Ba2CaB2Se2S4 (space group P-1); DFT-HSE06; computed E<sub>gap</sub>: 2.9 eV
monoclinic Li<sub>2</sub>MgSnSe<sub>3</sub>S (space group Pc); DFT-r2SCAN; direction-averaged hole mass m<sub>h</sub> (harmonic mean): 0.673 mₑ; enthalpy of mixing ΔH<sub>mix</sub> from the Pc end members Li<sub>2</sub>MgSnS<sub>4</sub> and Li<sub>2</sub>MgSnSe<sub>4</sub>: -0.903 meV atom⁻¹
Mg3Pb4S3Se4 (space group Cm), Sb substituting for Se (site 4 of 4), 1 in 12; N12 (remark: doubtful: it includes the strain energy of another functional's geometry); substitution energy E<sub>sub</sub>: 2.2 eV
AgIn2Ga9 (space group P4/mmm), neutral Ga vacancy (site 2 of 4), 24-atom cell, from the pure elements; DFT-HSE06 (remark: doubtful: it includes the strain energy of another functional's geometry); formation enthalpy: 0.0 eV
TiRh3 (space group Pm-3m), (111) surface, 8.8 Å film; DFT-HSE06; electronic density of states near the Fermi level (within about 0.2 eV): 0.696 states/eV per atom
NbCr2 (space group P63/mmc), (10-10) surface, 12.6 Å film; SevenNet-0 (machine-learned potential); surface energy: 2.8 J/m²
rhombohedral cadmium cyanamide (CdCN<sub>2</sub>) (space group R-3m), germanium atom occupying a nitrogen lattice site, Ge doping level: 3.85%; SOGGA11; total spin magnetic moment of the cell: 1 μ_B; maximum site-projected spin moment: 0.196 μ_B
hexagonal SnSSe (space group P6<sub>3</sub>mc), 2D slab, 2 ML; LAK; direction-averaged hole mass m<sub>h</sub> (harmonic mean): 0.444 mₑ